Simulation summary

Crystal; Space group; Theory; Theoretical band gap with spin-orbit coupling [eV]
PbS₃; P2₁/m, #11; derived from HSE06 and from r²SCAN's bands fitted to HSE06's (with spin-orbit coupling); 0.43